r2SCAN with spin–orbit coupling predicts that negative charge carriers (e⁻) in AgBS$_{2}$ (space group I$\bar{4}$2d) has a S at carrier concentration 1e+18 cm⁻³ and T = 900 K of -521 μV K⁻¹, a S at carrier concentration 1e+19 cm⁻³ and T = 900 K of -326 μV K⁻¹ and a S at carrier concentration 1e+20 cm⁻³ and T = 900 K of -154 μV K⁻¹. r²SCAN predicts that Bi$_{2}$CrO$_{6}$ (space group Aea2) has a refractive index n$_{a}$ (E ∥ a) of 2.487, an index of refraction for b-polarized light of 2.602 and an index of refraction for c-polarized light of 2.490. r²SCAN predicts that BeGeN$_{2}$ (space group Pna2$_{1}$) has a pressure coefficient of the highest-frequency mode of 4.0 cm-1/GPa, a mode Grüneisen parameter γ(ω$_{max}$) of 1.00, a minimum phonon Gruneisen parameter with a low-frequency cutoff of 50 cm-1 of 0.04 and a volumetric elastic modulus of 208 GPa. r²SCAN gives AgO$_{8}$W$_{2}$Y (space group P2/c) a specific isochoric heat capacity c$_{v}$ at T = 298 K of 0.328 kJ/(kg K). r²SCAN predicts that NbO$_{2}$ (space group I4$_{1}$/a) (at 600 K) has a cutoff frequency for 50% of the phonon heat transport in 100 nm grains of 92 cm^-1 and a cutoff frequency for 90% of the phonon heat transport in 100 nm grains of 255 cm^-1. r2SCAN with spin–orbit coupling predicts that K$_{3}$SbSe$_{4}$ (space group R3c) has an intrinsic carrier concentration at 900 K of 4.1e+15 cm^-3. r²SCAN gives orthorhombic NiSiTi (space group Pnma) an average vibrational frequency of the titanium atoms of 243 cm^-1, an average vibrational frequency of the nickel atoms of 214 cm^-1 and an average vibrational frequency of the silicon atoms of 358 cm^-1. r²SCAN gives AlO$_{3}$Sc (space group P2$_{1}$/m) (at 300 K) a Λ$_{median}$ of heat-carrying phonons of 90 nm, a median group velocity of heat-carrying phonons of 4.7 km s⁻¹ and a κ-weighted median phonon relaxation time of 18 ps. r2SCAN+U gives U2(C2O4)F6·2H2O (space group C2/c) an average vibrational frequency of the uranium atoms of 130 cm^-1, an average vibrational frequency of the hydrogen atoms of 1684 cm^-1, an average vibrational frequency of the carbon atoms of 968 cm^-1, an average vibrational frequency of the oxygen atoms of 482 cm^-1 and an average vibrational frequency of the fluorine atoms of 267 cm^-1. r²SCAN predicts that O$_{8}$Sr$_{3}$Ta$_{2}$ (space group C2/c) has a total (electronic + ionic) dielectric constant of 10.6. r2SCAN with spin–orbit coupling predicts that holes in CdCu$_{2}$S$_{2}$SiTe$_{2}$ (space group Fmm2) (remark: The undoped crystal's own electrons and holes change the coefficient by 10 μV/K or more up to 10¹⁸ per cm³ at 600 K and up to 10¹⁹ at 900 K, and the second set's often at heavier doping and lower temperature too. Those values, of which some even have their sign reversed, hang on the gap, and on giving electrons and holes the same relaxation time. r2SCAN usually makes a gap too narrow. HSE06 gives these bands a gap of 1.14 eV) has a S at carrier concentration 1e+18 cm⁻³ and T = 300 K of 539 μV K⁻¹, a S at carrier concentration 1e+19 cm⁻³ and T = 300 K of 346 μV K⁻¹, a S at carrier concentration 1e+20 cm⁻³ and T = 300 K of 185 μV K⁻¹ and a S at carrier concentration 1e+21 cm⁻³ and T = 300 K of 73 μV K⁻¹. r²SCAN gives Pt$_{4}$Sb$_{4}$Ti$_{3}$ (space group I$\bar{4}$2m) an average vibrational frequency of the titanium atoms of 242 cm^-1, an average vibrational frequency of the platinum atoms of 120 cm^-1 and an average vibrational frequency of the antimony atoms of 150 cm^-1. r2SCAN+rVV10 gives Mn2TeS6 (space group C2/m) (at 600 K) a Λ$_{median}$ of heat-carrying phonons of 24 nm, a median group velocity of heat-carrying phonons of 3.1 km s⁻¹ and a κ-weighted median phonon relaxation time of 7.3 ps. r2SCAN and HSE06 predicts that BaBiRuO6 (space group P312) (remark: signs depend on the cell's orientation) has a piezoelectric stress constant (e$_{14}$) of 0.04 C m⁻² and a piezoelectric stress constant (e$_{22}$) of 0.35 C m⁻². r²SCAN gives BaSi$_{6}$ (space group Cmcm) a temperature coefficient of resistivity at room temperature of 0.39 % per K, an electrical resistivity at 77 K of 4.2 uOhm cm, a 8 nm wire resistivity at room temperature along the best of three axes of 18 uOhm cm, an electronic mean free path λ at room temperature weighted by contribution to the current of 6.4 nm, a transport relaxation time τ$_{tr}$ (Drude model, 300 K) of 8.2 fs and an electronic contribution to the thermal conductivity at room temperature (Wiedemann–Franz law) of 23 W/(m K). r²SCAN predicts that Hf$_{3}$N$_{2}$O$_{3}$ (space group Cm) (at 600 K) has a cubic anharmonic force as a percentage of the harmonic force at classical thermal displacements of 17, a 4ph percentage of the scattering rate of heat-carrying modes of 9 and a percentage of lattice thermal conductivity from wave-like tunnelling of 8.